compound & symmetry & system & theory & remark & E$_{surf}$ [J m⁻²] \\
\hline
(11$\bar{2}$2)-oriented WAlSi surface & P3$_2$12 & - & DFT (r2SCAN) & - & 2.41 \\
bismuth nickel vanadium oxide (BiNiVO5) & P-1, no. 2 & (01-1) face & r²SCAN+U & - & 0.67 \\
Bi4As3Te & Pm & (10-2) surface & r²SCAN+rVV10 & - & 0.40 \\
Bi12SiO20 & I23 & (211) surface & DFT (r2SCAN) & - & 0.59 \\
(1 0 1)-oriented RbAlI$_3$ surface & P2$_1$/c & - & r²SCAN+rVV10 & - & 0.18 \\
(2 1 1)-oriented Ni$_2$TaGa surface & Fm$\bar{3}$m & spin-restricted & DFT (r2SCAN) & - & 2.27 \\
UPtGa & P-62m & (20-21) surface & DFT (r2SCAN) & - & 1.38 \\
(0 1 0)-oriented SrCaZn$_2$ surface & Pmc2$_1$ & - & DFT (r2SCAN) & - & 0.61 \\
(0 1 2)-oriented Zn$_8$Ge$_4$Si$_4$P$_{15}$N surface & P1 & - & DFT (r2SCAN) & may be polar & 1.05 \\
(0 0 1)-oriented ZnAu$_2$O$_4$ surface & I4$_1$/amd & - & r²SCAN+U+rVV10 & may be polar & 0.96 \\
(1 1 2)-oriented CaZn$_3$Ga surface & I4mm & - & DFT (r2SCAN) & - & 0.96 \\
CuPd5Te8 & F-43m & (110) surface & DFT (r2SCAN) & - & 0.45 \\
V7Pt & Im-3m & (211) surface & DFT (r2SCAN) & - & 2.99 \\
(0 0 1)-oriented FeIn$_3$ surface & P4$_2$/mnm & - & r²SCAN+rVV10 & - & 1.00 \\
(10$\bar{1}$1)-oriented Sn$_{15}$SiS$_{32}$ surface & R$\bar{3}$m & - & DFT (r2SCAN) & - & 0.39 \\
(1 0 1)-oriented La$_5$Ge$_6$ surface & Cmmm & - & DFT (r2SCAN) & - & 0.78 \\
Mg2Zn3SeS4 & I-4m2 & (101) surface & r²SCAN+rVV10 & - & 0.77 \\
(1 0 2)-oriented chalcopyrite Ga$_2$AsP surface & - & - & r²SCAN+rVV10 & - & 0.95 \\
(0 0 1)-oriented Ni$_5$Sb surface & I4/mmm & spin-restricted & r²SCAN+rVV10 & - & 1.85 \\
Ni27GaSi26 & Pm-3m & (110) surface, no spin & DFT (r2SCAN) & perhaps lowered by a distortion & 0.58 \\
(1 1 0)-oriented CdZn$_3$O$_4$ surface & Pmn2$_1$ & - & DFT (r2SCAN) & - & 1.07 \\
(1 3 2)-oriented Ta$_7$Nb$_8$IrC$_{16}$ surface & P$\bar{1}$ & - & DFT (r2SCAN) & - & 1.56 \\
(0 1 0)-oriented Ba$_7$VO$_2$(O$_2$)$_7$ surface & Cm & - & DFT (r2SCAN) & - & 0.51 \\
(0 0 1)-oriented chromium sulfur bromide surface & Pmmn & - & r²SCAN+rVV10 & - & 0.13 \\